First-principles data

KBiF₆ (Fm3̄m) / r²SCAN / ΔE_f -2.37 eV atom⁻¹
SrLaMnWO₆ (I4̄) / r²SCAN+U / magnetic moment 0.00 Bohr magnetons per atom
U₃NbSb₅ (P6₃/mcm) / GGA-PBEsol / ΔE_f -0.26 eV atom⁻¹
LiLaSnP₂ (Pnma) / r²SCAN / theoretical bandgap 0.66 eV
TaReTe4 (Pc) / r²SCAN+rVV10 / magnetic moment 0.00 Bohr magnetons per atom
Ta₂WB₄ (Immm) / GGA-PBE / modulus of elasticity in shear 194 GPa / Young's modulus E 480 GPa
Cr₂Ni₃B₆ (Amm2) / r²SCAN / site magnetic moment (max.) 1.55 μ_B / volume magnetization μ_0M 0.00 T / unsigned degree of spin polarisation at E_F 0.0 %
FeVO₄ (I4₁md), transition: Néel / r²SCAN fit to orders, mean field / MFA antiferromagnetic transition temperature T_N by energy-mapping analysis 417 K